DFT results

zinc-blende InAs [F-43m], Gd on In's site, with the pure elements as reservoirs / rev-vdW-DF2 with HSE06 band edges (remark: the guest's 4f shell is frozen; not checked against measurements) / formation energy for E_F in the middle of the band gap: -0.90 eV / preferred defect charge q with the electron chemical potential at mid-gap: 0.00 e
isolated neutral Sr–Sb atom pair, lowest electronic state found, relative to the separate atoms / scalar-relativistic ωB97M-V (remark: not checked against measurements) / pair potential V(r) at r = 2.2 Å: 2.522 eV / pair potential V(r) at r = 2.4 Å: 0.776 eV / pair potential V(r) at r = 2.6 Å: -0.199 eV / pair potential V(r) at r = 2.8 Å: -0.658 eV
gas-phase dissociation Sn(O2CH)⁺ → Sn + O2CH⁺ (rearranged) / ωB97M-V//ωB97X-D3(BJ) (remark: not checked against measurements; an atom's spin-orbit lowering may be too small) / energy change on dissociation at 0 K: 4.72 eV
gaseous SnF(NH2)2, name: diamidofluorotin / binary-encounter-Bethe (BEB) theory on Hartree-Fock orbitals with an ωB97M-V threshold (remark: not checked against measurements) / total electron-impact ionization cross section at the peak: 9.28 Å² / E(σ_max) for electron-impact ionization: 80 eV
Ge(100)-(2×1), with one H on each dimer atom, reaction Ge-H* + SiH3Me → Ge-SiH2Me* + H2 (SiH3Me = methylsilane), 1.28 nm² cell / r²SCAN+rVV10 (remark: other bonds change too) / bond distance of the new Si-Ge bond in the final state: 2.39 angstrom
ZnInGaO4 [R3m], La on In's site, ordered model, neutral, 1e20 defects/cm³, averaged over directions / r²SCAN + T-matrix and Boltzmann transport (remark: this method missed its lab check; the real, disordered material conducts heat much less well; probably a little high, from the phonon mesh) / lattice thermal conductivity suppression (1 − κ_L/κ_L,0) at 300 K: 11 % / thermal resistivity increment ΔW (300 K): 5.0 m K/kW
polar orthorhombic (Pca21) Hf0.5Zr0.5O2 with Sr on 3.12% of the cation sites and compensating vacancies on 1.56% of the O sites, (111) film at -1% biaxial strain, one quasi-random Zr16Hf15SrO63 cell, single domain, axis 1 the long one and 3 along the polarization as counted from fluorite / r2SCAN (remark: not checked against measurements) / stiffness tensor element c11: 381 GPa / stiffness tensor element c22: 384 GPa / stiffness tensor element c33: 380 GPa / stiffness tensor element c23: 127 GPa / stiffness tensor element c13: 118 GPa / stiffness tensor element c12: 149 GPa
cubic Y2O3, interstitial P (P_i) / r2SCAN / closest phosphorus–oxygen distance, charge state +5: 1.54 angstrom / closest phosphorus–oxygen distance, charge state +3: 1.61 angstrom / closest phosphorus–oxygen distance, charge state +1: 1.66 angstrom / closest phosphorus–oxygen distance, charge state -1: 1.69 angstrom / closest phosphorus–yttrium distance, charge state -3: 2.47 angstrom
amorphous In2O3 (a-In2O3), In atom (bonded to 5 O at 2.06 to 2.29 Å), defect-free, quenched sample 1 / r²SCAN with semicore states (remark: such values missed their lab check, which had only other elements; a learned potential made the glass) / ¹¹⁵In C_Q: 413 MHz
α-cristobalite SiO2(101) with 4.9 single silanols per nm², etch step (*O)2HfF2 + HF(g) → (*O)HfF3 + *OH (HF breaking the Hf-O back bond; once the site has reacted with 1 HF; Hf in place of the reacting Si atom; the site also has a dative bond to *OH), 1.63 nm² cell / r²SCAN+rVV10 / zero-point vibrational energy (ZPVE) correction to the pre-reaction adsorption energy: 0.08 eV / zero-point energy difference, product minus isolated reactants: 0.10 eV
AlSb [F-43m], Y on Al's site at the intrinsic stacking fault on (111), charge 0 / HSE06 on r²SCAN geometries (VASP) (remark: not checked against measurements) / E_seg at the site nearest the fault plane, negative for binding: -0.119 eV
polar orthorhombic HfO2 (space group Pca2₁), (101) film at +1% biaxial strain / r²SCAN+rVV10 / mean Born dynamical charge of Hf: 5.21 e / mean Born dynamical charge of O: -2.60 e